Computed values

crystal	symmetry	functional	result
LaZrRh2	P4/mmm	r²SCAN	lanthanum 5d occupation number per atom 2.2; normalized first moment of the occupied La 5d projected density of states about EF -2.27 eV; lanthanum 4f occupation number per atom 0.2; normalized first moment of the occupied La 4f projected density of states about EF -1.79 eV; zirconium 4d occupation number per atom 2.8; normalized first moment of the occupied Zr 4d projected density of states about EF -3.05 eV
PtAgBi6	R-3	r²SCAN+rVV10	platinum 5d occupation number per atom 9.0; normalized first moment of the occupied Pt 5d projected density of states about EF -3.52 eV; silver 4d occupation number per atom 9.8; normalized first moment of the occupied Ag 4d projected density of states about EF -5.22 eV; bismuth 6s occupation number per atom 1.9; normalized first moment of the occupied Bi 6s projected density of states about EF -10.91 eV
CaCl2·H2O	Pnma	r²SCAN+rVV10	oxygen 2p occupation number per atom 5.0; normalized first moment of the occupied O 2p projected density of states about the VBM -4.69 eV; hydrogen 1s occupation number per atom 0.3; normalized first moment of the occupied H 1s projected density of states about the VBM -7.25 eV; chlorine 3p occupation number per atom 5.7; normalized first moment of the occupied Cl 3p projected density of states about the VBM -1.22 eV
monoclinic RhCo3As4	Pm, monoclinic	r²SCAN	cobalt 3d occupation number per atom 8.0; normalized first moment of the occupied Co 3d projected density of states about EF -2.13 eV; rhodium 4d occupation number per atom 8.2; normalized first moment of the occupied Rh 4d projected density of states about EF -3.45 eV; arsenic 4s occupation number per atom 1.7; normalized first moment of the occupied As 4s projected density of states about EF -12.16 eV
tetragonal SnGa2Mg3	P4/mmm, tetragonal	r²SCAN	gallium 4s occupation number per atom 1.6; normalized first moment of the occupied Ga 4s projected density of states about EF -5.98 eV; gallium 4p occupation number per atom 2.8; normalized first moment of the occupied Ga 4p projected density of states about EF -2.98 eV; tin 5s occupation number per atom 1.7; normalized first moment of the occupied Sn 5s projected density of states about EF -7.24 eV
orthorhombic Co5YbP3	Pnma, orthorhombic	r²SCAN	ytterbium 5d occupation number per atom 2.5; ytterbium 4f occupation number per atom 13.6; normalized first moment of the occupied Yb 4f projected density of states about EF -0.73 eV; cobalt 3d occupation number per atom 7.9; normalized first moment of the occupied Co 3d projected density of states about EF -2.23 eV; phosphorus 3p occupation number per atom 3.7
tetragonal NbTa2	I4/mmm, tetragonal	r²SCAN	tantalum 5d occupation number per atom 4.0; normalized first moment of the occupied Ta 5d projected density of states about EF -1.68 eV; niobium 4d occupation number per atom 4.3; normalized first moment of the occupied Nb 4d projected density of states about EF -1.68 eV
Y3Zn4Ge4	Immm	r²SCAN	yttrium 4d occupation number per atom 2.4; normalized first moment of the occupied Y 4d projected density of states about EF -2.52 eV; zinc 3d occupation number per atom 9.9; normalized first moment of the occupied Zn 3d projected density of states about EF -8.14 eV; germanium 4s occupation number per atom 1.4; normalized first moment of the occupied Ge 4s projected density of states about EF -9.60 eV
orthorhombic ZnRhNd	Pnma, orthorhombic	r²SCAN	neodymium 5d occupation number per atom 2.4; normalized first moment of the occupied Nd 5d projected density of states about EF -2.40 eV; rhodium 4d occupation number per atom 8.6; normalized first moment of the occupied Rh 4d projected density of states about EF -2.28 eV; zinc 3d occupation number per atom 10; normalized first moment of the occupied Zn 3d projected density of states about EF -7.20 eV
tetragonal AuPd2Y5	I4/mcm, tetragonal	r²SCAN	yttrium 4d occupation number per atom 2.0; normalized first moment of the occupied Y 4d projected density of states about EF -1.86 eV; palladium 4d occupation number per atom 9.3; normalized first moment of the occupied Pd 4d projected density of states about EF -3.75 eV; gold 5d occupation number per atom 9.6; normalized first moment of the occupied Au 5d projected density of states about EF -4.86 eV
orthorhombic Cu2OF2	Fddd, orthorhombic	r²SCAN+U	copper 3d occupation number per atom 9.2; normalized first moment of the occupied Cu 3d projected density of states about the VBM -3.26 eV; oxygen 2p occupation number per atom 5.2; normalized first moment of the occupied O 2p projected density of states about the VBM -3.02 eV; fluorine 2p occupation number per atom 5.7; normalized first moment of the occupied F 2p projected density of states about the VBM -3.52 eV
monoclinic K2YCO7P	P21/m, monoclinic	r²SCAN	phosphorus 3p occupation number per atom 1.1; normalized first moment of the occupied P 3p projected density of states about the VBM -5.19 eV; oxygen 2p occupation number per atom 4.9; normalized first moment of the occupied O 2p projected density of states about the VBM -2.75 eV
monoclinic Bi2Au5	C2/m, monoclinic	r²SCAN	gold 5d occupation number per atom 9.7; normalized first moment of the occupied Au 5d projected density of states about EF -4.39 eV; bismuth 6s occupation number per atom 2.0; normalized first moment of the occupied Bi 6s projected density of states about EF -11.06 eV; bismuth 6p occupation number per atom 3.2; normalized first moment of the occupied Bi 6p projected density of states about EF -3.56 eV
monoclinic Cr2MgAgO8	C2/m, monoclinic	r²SCAN	silver 4d occupation number per atom 9.3; normalized first moment of the occupied Ag 4d projected density of states about the VBM -2.82 eV; chromium 3d occupation number per atom 3.9; normalized first moment of the occupied Cr 3d projected density of states about the VBM -4.29 eV; oxygen 2p occupation number per atom 4.7; normalized first moment of the occupied O 2p projected density of states about the VBM -2.93 eV
orthorhombic CrWP	Pnma, orthorhombic	r²SCAN	tungsten 5d occupation number per atom 5.1; normalized first moment of the occupied W 5d projected density of states about EF -3.55 eV; chromium 3d occupation number per atom 5.4; normalized first moment of the occupied Cr 3d projected density of states about EF -2.40 eV; phosphorus 3p occupation number per atom 3.5; normalized first moment of the occupied P 3p projected density of states about EF -6.01 eV
monoclinic Bi4Ca3Ba2	P21/c, monoclinic	r²SCAN+rVV10	barium 5p occupation number per atom 6.0; normalized first moment of the occupied Ba 5p projected density of states about the VBM -13.95 eV; bismuth 6s occupation number per atom 1.8; normalized first moment of the occupied Bi 6s projected density of states about the VBM -10.23 eV; bismuth 6p occupation number per atom 4.6; normalized first moment of the occupied Bi 6p projected density of states about the VBM -1.71 eV
tetragonal Ni10TbSi2	P4/nmm, tetragonal	r²SCAN	terbium 5d occupation number per atom 2.4; normalized first moment of the occupied Tb 5d projected density of states about EF -3.05 eV; nickel 3d occupation number per atom 8.9; normalized first moment of the occupied Ni 3d projected density of states about EF -1.97 eV; silicon 3p occupation number per atom 3.1; normalized first moment of the occupied Si 3p projected density of states about EF -4.79 eV
monoclinic RhBa6Se2I3	C2/m, monoclinic	r²SCAN+rVV10	iodine 5p occupation number per atom 5.7; normalized first moment of the occupied I 5p projected density of states about EF -5.39 eV
C6H17Cl3GeO2P2	P-1	r²SCAN+rVV10	carbon 2p occupation number per atom 3.5; normalized first moment of the occupied C 2p projected density of states about the VBM -5.09 eV; phosphorus 3p occupation number per atom 1.7; normalized first moment of the occupied P 3p projected density of states about the VBM -5.47 eV; oxygen 2p occupation number per atom 5.0; normalized first moment of the occupied O 2p projected density of states about the VBM -3.92 eV
K2Sc2NpSe6	C2/m	r²SCAN+rVV10	selenium 4p occupation number per atom 4.7; normalized first moment of the occupied Se 4p projected density of states about the VBM -1.69 eV
tetragonal AuCu12Pd3	P4/mmm, tetragonal	r²SCAN	palladium 4d occupation number per atom 9.5; normalized first moment of the occupied Pd 4d projected density of states about EF -3.01 eV; copper 3d occupation number per atom 9.8; normalized first moment of the occupied Cu 3d projected density of states about EF -2.53 eV; gold 5d occupation number per atom 9.7; normalized first moment of the occupied Au 5d projected density of states about EF -5.20 eV
Tl8Br4Cl3F	C2/m	r²SCAN+rVV10	chlorine 3p occupation number per atom 5.4; normalized first moment of the occupied Cl 3p projected density of states about the VBM -2.69 eV; fluorine 2p occupation number per atom 5.6; normalized first moment of the occupied F 2p projected density of states about the VBM -2.99 eV
monoclinic C2H8Cl3CuN (dimethylammonium copper trichloride)	C2/c, monoclinic	r²SCAN+rVV10	carbon 2p occupation number per atom 3.1; normalized first moment of the occupied C 2p projected density of states about the VBM -5.19 eV; chlorine 3p occupation number per atom 5.6; normalized first moment of the occupied Cl 3p projected density of states about the VBM -2.07 eV
trigonal RuMgCsCl6	P312, trigonal	r²SCAN+rVV10	cesium 5p occupation number per atom 6.0; normalized first moment of the occupied Cs 5p projected density of states about the VBM -7.76 eV; ruthenium 4d occupation number per atom 6.5; normalized first moment of the occupied Ru 4d projected density of states about the VBM -2.26 eV; chlorine 3p occupation number per atom 5.5; normalized first moment of the occupied Cl 3p projected density of states about the VBM -3.29 eV
tetragonal SnIr2Si2	I4/mmm, tetragonal	r²SCAN	iridium 5d occupation number per atom 8.1; normalized first moment of the occupied Ir 5d projected density of states about EF -3.97 eV; tin 5s occupation number per atom 1.6; normalized first moment of the occupied Sn 5s projected density of states about EF -7.28 eV; tin 5p occupation number per atom 2.6; normalized first moment of the occupied Sn 5p projected density of states about EF -3.76 eV
C4H14F5InN2	Ibam	r²SCAN+rVV10	nitrogen 2p occupation number per atom 4.1; normalized first moment of the occupied N 2p projected density of states about the VBM -5.21 eV; hydrogen 1s occupation number per atom 0.6; normalized first moment of the occupied H 1s projected density of states about the VBM -4.05 eV; indium 5s occupation number per atom 0.4; normalized first moment of the occupied In 5s projected density of states about the VBM -3.84 eV
orthorhombic Pa2Br8F	Immm, orthorhombic	r²SCAN+rVV10	protactinium 6d occupation number per atom 1.8; normalized first moment of the occupied Pa 6d projected density of states about EF -3.92 eV; protactinium 5f occupation number per atom 1.7; normalized first moment of the occupied Pa 5f projected density of states about EF -2.06 eV; bromine 4p occupation number per atom 5.2; normalized first moment of the occupied Br 4p projected density of states about EF -3.04 eV
Sc10In3Te3	P-62m	r²SCAN	tellurium 5s occupation number per atom 1.7; normalized first moment of the occupied Te 5s projected density of states about EF -12.92 eV; tellurium 5p occupation number per atom 4.4; normalized first moment of the occupied Te 5p projected density of states about EF -4.73 eV
hexagonal NiMn3Nb2	P63/mmc, hexagonal	r²SCAN	niobium 4d occupation number per atom 4.4; normalized first moment of the occupied Nb 4d projected density of states about EF -2.15 eV; manganese 3d occupation number per atom 5.7; normalized first moment of the occupied Mn 3d projected density of states about EF -2.75 eV; nickel 3d occupation number per atom 8.7; normalized first moment of the occupied Ni 3d projected density of states about EF -2.62 eV
triclinic C12H10CoN8	P-1, triclinic	r²SCAN+rVV10	hydrogen 1s occupation number per atom 0.6; normalized first moment of the occupied H 1s projected density of states about the VBM -6.64 eV
rhombohedral ThLaN2	R-3m, rhombohedral	r²SCAN	thorium 5f occupation number per atom 0.6; normalized first moment of the occupied Th 5f projected density of states about EF -2.61 eV; nitrogen 2p occupation number per atom 3.9; normalized first moment of the occupied N 2p projected density of states about EF -3.09 eV
orthorhombic ZnMg2SrF8	Cmmm, orthorhombic	r²SCAN	zinc 3d occupation number per atom 10; normalized first moment of the occupied Zn 3d projected density of states about the VBM -2.44 eV; fluorine 2p occupation number per atom 5.8; normalized first moment of the occupied F 2p projected density of states about the VBM -1.85 eV